Calculations on the S-doped Ru (10-11) GB (substitutional, loose site) with r2SCAN meta-GGA yield a grain boundary segregation energy per defect of -0.56 eV, a grain boundary energy of -0.11 J/m^2, a grain-boundary free volume of 1.21 Å and a specific resistance of 0.586 fΩ m².
With r2SCAN (on a learned potential's structure, mesh ang: 32), we obtain for a (10-11) Ru GB with C solute in interstitial void 2 a grain boundary segregation energy per defect of -0.63 eV.